Calculated properties

At the transition-state theory on rev-vdW-DF2//r2SCAN+rVV10 (no better than guessing on published processes) level, the initial uptake of tetrakis(dimethylamido)hafnium after the inhibitor butanethiol (100 Pa; a full layer wherever it stays) on non-crystalline WO3 bearing 4.1 surface OH per nm² to mimic the native oxide of W metal in comparison with non-crystalline HfO2 bearing 6.7 surface OH per nm² (precursor at 10 Pa) (remark: this method missed its lab check on sticking probabilities; first steps on ideal surfaces, not a film's selectivity; one patch of a glass that a learned potential made; the limits are for a further step that takes 1 s or no time; this approach missed its lab check on selectivity; uptake on HfO2 may be too low; uptake on oxidised W is rough) shows a lower limit of log10(uptake rate on oxidized W / uptake rate on HfO2) at 150 °C of 0.0, a lower limit of log10(uptake rate on oxidized W / uptake rate on HfO2) at 250 °C of 0.3, an upper limit of the common logarithm of the ratio of the uptake rate on oxidized tungsten to that on HfO2 at 150 °C of 9.2 and an upper limit of the common logarithm of the ratio of the uptake rate on oxidized tungsten to that on HfO2 at 250 °C of 9.6.